Formula  Symmetry  Functional  Remark  Energy of mixing from MgGeO3 and ZnGeO3 in the C2/c structure [meV/atom]
MgZnGe2O6  C2/c  LDA+U  doubtful: it includes the strain energy of another functional's geometry  1.644